Calculated properties

| Crystal | Space group | Case | Method | Result |
|---|---|---|---|---|
| hexagonal Sc<sub>3</sub>P<sub>2</sub>Bi | P6<sub>3</sub>/mmc | -1.5% uniaxial strain along [0001] | r2SCAN meta-GGA | strain energy E<sub>s</sub> 1.695 meV atom⁻¹; stress along the uniaxial loading direction (positive for tension) -1.572 GPa |
| orthorhombic Ta<sub>3</sub>SiC | Cmcm | - | r2SCAN meta-GGA | bulk elastic modulus 255 GPa |